According to DFT (PBEsol), wurtzite Ge0.5Si0.5 (P63mc) (temperature: 300) has a c-axis lattice thermal conductivity at 300 K (BTE, PBEsol) of 83.83 W/(m·K). At the DFT (PBEsol) level, SmHfZr4GeNbO16 (P2221) (temperature: 300) shows a c-axis lattice thermal conductivity at 300 K (BTE, PBEsol) of 1.34 W/(m·K). At the DFT (PBEsol) level, magnesium tin nitride (P-4m2) (temperature: 300) shows a c-axis lattice thermal conductivity at 300 K (BTE, PBEsol) of 49.89 W/(m·K). According to DFT (PBEsol), cubic ceria (temperature: 300) has a c-axis lattice thermal conductivity at 300 K (BTE, PBEsol) of 15.24 W/(m·K). Experiment gives it a thermal conductivity of 12.1 W/(m K) (ceramic, 99+% pure, density 7.0 g/cm3).